{"formula": "clean TiN(100)", "case": "Mo(CO)6 adsorbed on a full inhibitor layer of thiophene (bound by thiophene → C4H3S* + ½ H2; 3.9 per nm²), in-plane cell area 1.78 nm²", "xc": "optB88-vdW//r2SCAN+rVV10", "remark": "not checked against measurements; its electronic state is in doubt", "energy of molecular adsorption, with negative values meaning bound [eV]": -0.67}